HISS predicts that missing O atom near the interface of amorphous Al₂O₃ with amorphous InGa₃Zn₂O₈ (site with 1 Ga and 2 Zn neighbors in amorphous InGa₃Zn₂O₈, 1.6 Å away from interface 2) (remark: one site in one model; includes a wider rearrangement of the stack; a lower structure may be missing; the same calculation in HSE06 missed its lab check) has an effective correlation energy U for defect charge q = +1 of -2.36 eV.
ωB97M-V//ωB97X-D3(BJ) gives gaseous Rh(OMe) (name: methoxorhodium) a positive-ion energy change on relaxing from the neutral's geometry (ion undergoes rearrangement) of -0.90 eV.
transition-state theory on rev-vdW-DF2//r²SCAN+rVV10 gives the reaction SiMe3(NMe2) → SiMe3* + NMe2* (opening one of the surface's Si-O bonds; SiMe3(NMe2) = (dimethylamino)trimethylsilane) on dried non-crystalline SiO₂ featuring exposed, strained Si sites and free OH groups at an areal density of 1.4 nm⁻² (lateral cell area 1.45 nm², under 10 Pa of gas) (remark: this method missed its lab check on sticking probabilities; a lower path may exist; an unconfirmed saddle; one patch of a glass that a learned potential made; the slab has a lower form; with estimated vibrations) a log10 of the net turnover frequency in s⁻¹ at 150 °C, neglecting competing reactions of 3.2, a log10 of the net turnover frequency in s⁻¹ at 250 °C, neglecting competing reactions of 4.2, a log10 of the net turnover frequency in s⁻¹ at 350 °C, neglecting competing reactions of 3.8 and a log10 of the net turnover frequency in s⁻¹ at 450 °C, neglecting competing reactions of 3.2.
ωB97M-V/SMD//B3LYP-D4 predicts that the aqueous cleavage of the In-As bond of In(OH)2(H2O)-AsH2 (a cluster model of InAs) by acetic acid (3 further explicit waters, etchant at 1 mol/L, a path on which the metal first binds the new group) (remark: this method missed its lab check; the metal has fewer neighbors than in many solids, so may react far more easily than its film; the metal may hold too few waters; ωB97M-V's barriers on metals are below measured ones) has an activation free energy at 25 °C (largest rise from the reactants or any earlier minimum, on or off the pathway) of 99.2 kJ mol⁻¹ and a log10 of the Eyring rate constant per bond (s⁻¹) at 25 °C and 1 M etchant of -4.6.